Simulation summary

| crystal | symmetry | system | functional | remark | d_min(Al–Al) at peak stress (neighbor pairs of the unstrained lattice) [Å] | largest separation of initially neighboring aluminum atoms at the highest stress reached [Å] |
|---|---|---|---|---|---|---|
| Al | Fm-3m, #225 | in shear on (001) along [100], other stresses relaxed | r2SCAN | past the first instability in r2SCAN | 2.67 | 3.16 |